Q: What does LDA give for LiInTe2 in P-3m1 (at 6 GPa)?
A: The volume is 22.5 Å³ per atom.

Task: estimate the SevenNet-l3i5 (machine-learned potential) result for LaTiRh2Zn in I-4m2.
Answer: lowest optical phonon at the zone centre (negative if imaginary) 61.28 cm⁻¹

Q: What does r²SCAN+D3(BJ) give for F2O6SeTeTl2 in Pm?
A: The formation energy is -1.14 eV per atom.

Q: What does revTPSS give for B5P2As2Sb in R3m?
A: The volume is 13.7 Å³ per atom.

Task: estimate the r²SCAN+D3(BJ) result for Sn2TeSe2S4 in C2.
Answer: volume 24.9 Å³ per atom

Task: estimate the PET-OMAD-S (machine-learned potential) result for copper zinc tin selenide in I-42m ((110) in-plane biaxial strain of +2%, no out-of-plane cell relaxation).
Answer: lowest optical phonon at the zone centre (negative if imaginary) 62.10 cm⁻¹

Q: What does HLE17 give for CaN4SrTi2 in P4mm?
A: The hole mass (harmonic mean over directions) is 0.516 m_e.

Q: What does r²SCAN+rVV10 give for hafnium(IV) sulfide in R-3m?
A: The lowest optical phonon at the zone centre (negative if imaginary) is 155.3 cm⁻¹.